First-principles data

We ran scalar-relativistic r²SCAN on an isolated As⁰–Rb⁰ atom pair (lowest electronic state found, unrestricted calculation) and found that its net number of unpaired electrons at 2.2 Å is 0.00, its net number of unpaired electrons at 2.4 Å is 2, its net number of unpaired electrons at 2.6 Å is 2 and its net number of unpaired electrons at 2.8 Å is 2.
We ran optB88-vdW//rev-vdW-DF2 on CH₃NCH₂O(a) → CH₃NCHO(a) + H(a) on the Cu(111) facet (remark: the same calculation in rev-vdW-DF2 missed its lab check) and found that its activation energy from the adsorbed reactant is 0.76 eV.
We ran r²SCAN-D4//ωB97X-D3(BJ) on the gas-phase dissociation Si(OMe)2 → Si(OMe) + OCH3 (remark: not checked against measurements) and found that its energy required to break the bond at T = 0 K is 4.52 eV.
When RhI₂ → RhI + I (gas phase) is calculated with B2GP-PLYP-D3(BJ)//ωB97X-D3(BJ) (remark: not checked against measurements; a ground state's spin is unsure), the energy required to break the bond at T = 0 K is 1.85 eV.
When Ti-site Rh in amorphous Ti₃₈B₂₅N₃₇ (sample mean, one value per site) is calculated with DFT-r2SCAN (remark: not checked against measurements; a learned potential made the glass; sites were chosen for an easy hop of the host's atom), the hopping barrier to a neighbouring vacant Ti site is 1.41 eV.
When silicon(IV) oxide (SiO₂) in P3₁21 (α-quartz phase, sheared on the (0001) plane in the [-12-10] direction, remaining stresses relaxed to zero) is calculated with DFT-r2SCAN (remark: the indices depend on the axes' setting, which may be turned 180° about c from the usual one), the change in volume when sheared to 1.4% strain is 0.0 %, the change in volume when sheared to 3.5% strain is 0.1 %, the change in volume when sheared to 7% strain is 0.3 % and the change in volume when sheared to 10.5% strain is 0.5 %.
We ran optB88-vdW//rev-vdW-DF2 on RhF on I-precovered Rh(111) (4.0 I/nm²) (lateral cell area: 1.01 nm²) (remark: the same calculation in rev-vdW-DF2 missed its lab check on clean surfaces) and found that its energy of formation from Rh(s), HF(g) and H₂(g) is 0.98 eV and its change in E_ads with respect to the pristine surface (positive = less strongly bound) is 0.05 eV.
We ran TASK on r²SCAN geometries on heavily tantalum-doped SnO₂ (P42/mnm) with 3.12% tin-site substitution (8.6×10²⁰ cm⁻³) (neutral dopants arranged periodically, fixed undoped r2SCAN cell, without spin-orbit interaction) (remark: not checked against measurements) and found that its Fermi energy above the conduction band edge for jellium doping of the pure host to the same electron density is 1.040 eV.
When gaseous IrO2I (name: iododioxoiridium) is calculated with ωB97M-V//ωB97X-D3(BJ), the energy change of the cation on relaxation from the neutral geometry is -0.04 eV and the energy change on structural relaxation of the anion after vertical electron attachment is -0.39 eV.
When Lu-doped monoclinic HfO₂ (P21/c) with Lu on 6.25% of cation sites and charge-compensating vacancies on 1.56% of O sites (relaxed lattice parameters and positions (zero stress), one Hf₃₀Lu₂O₆₃ SQS, no configurational averaging) is calculated with HSE06 on r²SCAN+rVV10 geometries (remark: not checked against measurements), the highest occupied state relative to that of the ferroelectric Pca2_1 phase (anion alignment) is 0.02 eV and the CBM relative to the polar Pca21 phase's CBM, anion-aligned is 0.22 eV.
When a freestanding (001)-oriented tetragonal ZrO₂ (P42/nmc) thin film with a thickness of 2 cation layers (orientation given for a 3.6 × 3.6 × 5.2 Å bulk cell, each surface carrying 2 adsorbed H₂O per 26 Å²) is calculated with r²SCAN+rVV10 (remark: not checked against measurements), the bulk energy of the parent phase with respect to monoclinic P21/c bulk is 60.9 meV per cation.
We ran scalar-relativistic r²SCAN on an isolated Rh⁰–Xe⁰ atom pair (lowest-lying state found, measured from the free-atom dissociation limit) (remark: not checked against measurements) and found that its interaction potential at an internuclear distance of 2.4 Å is -0.010 eV and its interaction potential at an internuclear distance of 2.6 Å is -0.076 eV.
We ran DFT-r2SCAN on F on O's site in amorphous In-Ga-Zn oxide (In:Ga:Zn = 1:3:6) (charge +1, as a fluoride ion, with F bonded to Ga at 1.96 Å, Zn at 2.21 Å, Zn at 2.30 Å) (remark: a learned potential made the glass) and found that its maximum harmonic wavenumber ν̃_max of the defect atoms, host held fixed is 358 cm^-1 and its net atomic charge of that F from Bader analysis is -0.80 e.
When monoclinic (P21/c) ZrO2 with Y on 6.25% of the cation sites and Nb on 6.25% of the cation sites (clamped to the polar phase's (001) plane at 0% biaxial strain, in its own lowest orientation, one quasi-random Zr28Y2Nb2O64 cell) is calculated with r²SCAN+rVV10, the effective number of nearest neighbors of Y is 6.8, the mean interatomic distance from Y to its bonded neighbors is 2.252 Å, the effective number of nearest neighbors of Zr is 6.7, the mean interatomic distance from Zr to its bonded neighbors is 2.141 Å, the effective number of nearest neighbors of Nb is 6.4 and the mean interatomic distance from Nb to its bonded neighbors is 2.044 Å.
When a single Ni adatom at an A step (with a square microfacet) of Ru(0001) is calculated with transition-state theory on RPBE with PBEsol's prefactor (remark: the same calculation in r2SCAN+rVV10 missed its lab check on barriers), the terrace diffusion hop rate per path at 25 °C is 9.3e+07 s⁻¹, the terrace diffusion hop rate per path at 100 °C is 7.7e+08 s⁻¹, the terrace diffusion hop rate per path at 250 °C is 8.6e+09 s⁻¹ and the terrace diffusion hop rate per path at 400 °C is 3.3e+10 s⁻¹.
When polar o-phase Hf₀.₅Zr₀.₅O₂ (Pca2_1) doped with Ca on 3.12% of cation sites, with 1.56% of the O sites vacant for charge compensation and a further 1.56% vacant uncompensated (relaxed lattice parameters and positions (zero stress), one Zr₁₆Hf₁₅CaO₆₂ SQS, no configurational averaging) is calculated with HSE06 on r²SCAN+rVV10 geometries (remark: not checked against measurements), the calculated energy gap (counting any defect levels) is 2.32 eV.
We ran ωB97X-D3(BJ) on gaseous Ru(CO)3(tBu-dad)⁺ (doublet, cation of: tricarbonyl(1,4-di-tert-butyl-1,4-diazabutadiene)ruthenium) and found that its shortest Ru–C bond length (central atom to ligand) is 1.918 Å, its longest centre–ligand distance r_max(Ru–C) is 1.936 Å, its distance from central Ru to ligand N is 2.130 Å, its C-Ru-C bond angle (min.) is 85 deg, its max. bond angle C-Ru-C is 95 deg and its smallest angle subtended at ruthenium by its carbon and nitrogen neighbours is 97 deg.
We ran B3LYP-D4/C-PCM with 12 explicit outer waters on the aqueous [P(OH)₄]⁺ ion (singlet with a tetrahedral ligand arrangement) (remark: a structure keeps a stray imaginary mode; a species often fell apart among outer waters) and found that its average P–OH bond length is 1.544 Å, its number of solute–H···OH₂ hydrogen bonds to the outer waters is 4 and its number of hydrogen bonds donated to the solute by outer-shell water molecules is 1.
When a Br_O center in monoclinic hafnium dioxide (Wyckoff 4e, first shell of 3 Hf + 1 O, mean neighbour distance 2.19 Å, atoms exchanged with the pure elements) is calculated with DFT-HSE06 (remark: not checked against measurements), the energy of defect formation with the Fermi level at the gap centre is 5.73 eV, the favored charge state for the Fermi level at the gap center is 1 e, the charge-state +1 formation energy (EF at the VB maximum) is 2.89 eV and the charge-state 0 formation energy (EF at the VB maximum) is 8.10 eV.
We ran r²SCAN+rVV10 on Hf(NMe2)4 adsorbed on bare GaAs(110) (molecularly adsorbed at 0.74 per nm²) and found that its adsorbate charge state from Bader charge analysis (net charge, electron gain negative) is 0.11 e and its vacuum energy level shift on adsorption is -1.26 eV.
We ran one-shot HSE06 on r²SCAN+rVV10 orbitals and geometries on an M-phase (P21/c) HfO₂ (001) film with 6 layers of metal ions and vacuum on both sides (2×1 cell, bare, doped with 2 Al for Hf and 1 O vacancy per 53 Å² cell, dopants in the second cation layer) (remark: not checked against measurements; the k-mesh can miss a band edge) and found that its ionization potential (IP) at the face nearest the dopants is 7.56 eV, its IP (far surface) is 7.66 eV, its EEA at the dopant-side face is 2.68 eV, its surface electron affinity on the side of the slab furthest from the dopant atoms is 2.78 eV and its calculated energy gap (counting any surface states) is 4.88 eV.
When the aqueous cleavage of the Ge-Si bond of GeH2(SiH3)-SiH3 (a cluster model of SiGe) by HO2⁻ (keeping its O-O bond) (3 further explicit waters, etchant at 1 mol/L, direct path with no adduct) is calculated with r²SCAN-D4/SMD//B3LYP-D4 (remark: this method missed its lab check), the ΔG(separated reactants → reactant complex) at 25 °C is 20.7 kJ mol⁻¹, the Gibbs free energy of the intermediate (bond cleaved, new group on the central atom) relative to the separated reactants at 25 °C is 113.6 kJ mol⁻¹, the Gibbs energy ΔG of transition state 2 (transfer of hydrogen) relative to the infinitely separated reactants at 25 °C is 106.0 kJ mol⁻¹ and the relative free energy of the product complex (PC) at 25 °C, with the sum of the isolated reactants set to zero is 26.2 kJ mol⁻¹.
When SiF(CH₃)₃/Pt(111) is calculated with rev-vdW-DF2 (remark: this method missed its lab check), the adsorption energy E_ads (negative = bound) is -0.47 eV and the ΔEf [CH₄(g)/SiH₄(g)/HF(g)/H₂(g) reference] is -1.18 eV.
When layered hexagonal (held flat) AlN with Nd on 33.3% of the cation sites (stress-free, one quasi-random Al32Nd16N48 cell) is calculated with DFT-PBEsol (remark: not checked against measurements), the lattice constant a is 3.575 Å and the unit-cell dimension along the c axis is 4.737 Å.